periclase (MgO), vacancy-boron pair (V_O–B_Mg), charge 0, spin 1/2, about Cs symmetry, nucleus: Mg with 5 O at 2.04 to 2.11 Å, 3.9 Å from the atom with the most spin
functional: r²SCAN on HSE06 geometries
remark: the isotropic part lacks core polarization
²⁵Mg isotropic hyperfine coupling constant: -27.0 MHz
axial component b of the ²⁵Mg hyperfine tensor (A∥ = A_iso + 2b): -1.88 MHz